Crystal & Symmetry & System & Method & Remark & Result \\
\hline
CH3NH2(a) → CH3NH(a) + H(a) on the Mo(110) facet & - & - & r²SCAN+rVV10//rev-vdW-DF2 & the same calculation in rev-vdW-DF2 missed its lab check & barrier height from the adsorbed reactant to the transition state 0.77 eV; E_TS relative to the gas-phase reactant -0.63 eV \\
van der Waals stack of 4 MoS2 monolayers arranged as AbA/BcB/AbA/BcB & - & sites lettered from the bottom, anions in capitals, doped by two symmetric gates, carriers at 300 K, atoms held fixed & rev-vdW-DF2 with spin-orbit coupling & not checked against measurements & fraction of free carriers localised on layer 3 from the bottom at an electron concentration of 1×10¹³ cm⁻² 0.37; fraction of free carriers localised on layer 4 from the bottom at an electron concentration of 1×10¹³ cm⁻² 0.15; fraction of free carriers localised on layer 1 from the bottom at an electron concentration of 3×10¹³ cm⁻² 0.27; fraction of free carriers localised on layer 2 from the bottom at an electron concentration of 3×10¹³ cm⁻² 0.23; fraction of free carriers localised on layer 3 from the bottom at an electron concentration of 3×10¹³ cm⁻² 0.31; fraction of free carriers localised on layer 4 from the bottom at an electron concentration of 3×10¹³ cm⁻² 0.20 \\
zinc-blende Ge0.5Si0.5 & - & B-for-Si substitution, ordered model, charge -1, no free-carrier scattering, 1e20 defects/cm³ & r²SCAN + T-matrix and Boltzmann transport & this method missed its lab check on dopants that give free carriers; the real, disordered material conducts heat much less well & suppression of the phonon thermal conductivity at room temperature 20 %; 1/κ_defective − 1/κ_pristine at room temperature 2.0 m K/kW \\
isolated system of one neutral neon atom and one neutral potassium atom & - & lowest electronic state found, relative to the separate atoms & scalar-relativistic CCSD(T) & not checked against measurements & interatomic potential at 0.125 Å 9675.6 eV; interatomic potential at 0.15 Å 7109.7 eV; interatomic potential at 0.2 Å 4150.1 eV; interatomic potential at 0.25 Å 2604.2 eV; interatomic potential at 0.3 Å 1741.5 eV; interatomic potential at 0.35 Å 1232.8 eV \\
amorphous oxide with a metal composition of In:Ga:Zn = 1:1:4 & - & Zn atom (neighbours O at 1.93, 1.95 and 1.95 Å; nearest metal Zn at 2.85 Å; 1.87 Å from the defect) at an O vacancy (charge +1; the missing O was bonded to 4 Zn; nearest metals Zn at 1.9 Å, Zn at 1.9 Å, Zn at 2.7 Å, Zn at 2.7 Å and Zn at 3.4 Å) & HSE06 on r²SCAN geometries & a learned potential made the glass; it may ionize in a larger cell; this form is never the stable one in HSE06 & s contribution to the local spin moment in the PAW sphere 0.028 electrons; spin-up minus spin-down p occupancy of the atom's PAW sphere 0.034 electrons; local d spin magnetization in the PAW sphere 0.015 electrons \\
monoclinic ZnGaInO4 & P2/m & W-for-Ga substitution, with its cations ordered, net spin 0 μB at charge +3 and 1 μB at charge +2 & DD-r²SCAN & - & (2+/3+) triple donor level above the valence band 2.66 eV; (2+/3+) triple donor level below the conduction band 1.42 eV \\
Cl⁻ formation from gaseous POCl by electron-induced ion-pair dissociation, leaving PO⁺ & - & - & B2GP-PLYP-D3(BJ)//ωB97X-D3(BJ) & not checked against measurements & 0 K thermochemical threshold energy 8.53 eV \\
the gas-phase dissociative ionization e⁻ + Hf(NH2)(NMe2)2 → Hf(NH2)(NMe2) + NMe2⁺ + 2 e⁻ & - & - & r²SCAN-D4//ωB97X-D3(BJ) & not checked against measurements; a ground state's spin is unsure; the ion is taken intact, though it has a lower isomer & 0 K thermochemical threshold energy 12.65 eV \\